Computed values

According to optB86b-vdW, WTlOI3Br [Cm, no. 8] (remark: doubtful: it includes the strain energy of another functional's geometry) has a formation energy referenced to the C2/m phases of WTlOBr4 and WTlOI4 of 1.542 meV per atom.